{"compound": "intermetallic Mg4La2AuAg", "space_group": "Amm2", "system": "(110) surface, 4.0 Å film", "method": "r²SCAN", "remark": "doubtful", "electronic DOS in a window of about ±0.2 eV centered on the Fermi energy [states/eV per atom]": 0.880}
{"compound": "hafnium zirconium titanium oxide Hf2ZrTiO8", "space_group": "C2/m", "system": "Zr_{Hf}× defect, 36-atom cell, from the pure elements", "method": "MACE-MPA-0+D3(BJ) (machine-learned potential)", "energy of formation [eV]": 0.74}
{"compound": "lanthanum nickel copper germanide La2NiCuGe2", "space_group": "P-6m2", "system": "Lu_{La} defect, 1 in 8", "method": "PBEsol", "substitutional energy [eV]": 0.22}
{"compound": "Hf3Zr3P2As2", "space_group": "Cm", "method": "r²SCAN", "mean Hf–neighbor distance (4 nearest neighbors) [Å]": 2.639, "mean Zr–neighbor distance (4 nearest neighbors) [Å]": 2.671}